Computed values

crystal  space group  case  functional  remark  result  expt.
BiMn  #194  -  PBEsol  -  net magnetic moment μ 1.68 μB/atom  saturation moment per atom 1.92 μB (NiAs type, low-temperature phase)
CuCoSi₄  #166  (0001)-plane biaxial strain: +4.5%  BLYP  -  density of states N(E) averaged over approximately EF ± 0.2 eV 0.364 states/eV per atom; strain energy 31.95 meV/atom; avg. in-plane stress (+ = tension) 7.465 GPa  -
anatase HfO₂  -  (001)-plane biaxial strain: -3%  PBE  doubtful  strain energy 22.93 meV/atom  -
ordered Sc₀.₅Al₀.₅N  #123  shear strain of +4.5% between the [100] and [001] directions  LDA  -  calculated minimum vertical band gap 0.420 eV  -